Simulation summary

When substitutional P on Ni sites at the (110) twin boundary of MnP-type NiSi (one solute per 0.68 nm² of boundary area) is calculated with r2SCAN (remark: not checked against measurements), the segregation energy at the most stable site, relative to a substitutional site in bulk NiSi (negative = favorable segregation) is -0.61 eV.